Computed values

When Al2Co2Ti (R3m) is calculated with GGA-PBEsol, the lattice constant a is 2.740 Å, the unit cell dimension c is 29.98 Å, the crystallographic density Dx is 5.614 g cm⁻³, the average nearest-neighbor distance is 2.465 Å, the shortest bond length from Co to its first coordination sphere is 2.455 Å and the longest Co bond length in the first coordination shell is 2.740 Å.
When monoclinic MnGeO3 (no spin) is calculated with r²SCAN, the E − EFM (FM-initialized reference) is 3085 meV per Mn atom.
When Sn2PbCaTe4 (Imma) (Imma order with 46% unlike pairs) is calculated with HSE, the E − E(P2/m ordering) is 0.011 meV per atom.
When Al4PtCo3 (Im-3m) is calculated with MACE-MPA-0 (machine-learned potential), the formation enthalpy is -0.7 eV atom⁻¹.